We ran PBE on HfWO4 (space group Cmmm) (using the WRuO4 cell parameters) and found that its average nearest-neighbor distance is 1.981 angstrom and its ⟨d⟩ from the Hf site to its 6 NNs is 2.030 angstrom.